Calculated properties

We ran r2SCAN on BaCaCuGe2Si (space group Fmmm) and found that its CIE L* is 72, its redness (a*) is -1, its b* value is 0.00 and its CIELAB chroma C* is 1.